Simulation summary

Cd2NiO3 [P-3m1]; SevenNet-l3i5 (machine-learned potential); volume per atom 12.1 Å^3/atom
AlFe2Ir2SnTi2 [P-4m2], -2% strain applied along the [110] axis; PBEsol; volume per atom 13.7 Å^3/atom
zirconium palladium nickel silicide ZrPd2NiSi4 [Pm], (100) biaxial strain, ε = +0.75%; r2SCAN; volume per atom 15.0 Å^3/atom
GeNb2Se2 [R-3m], -3.6% strain applied along the [1-100] axis; r2SCAN+D3(BJ); volume per atom 20.3 Å^3/atom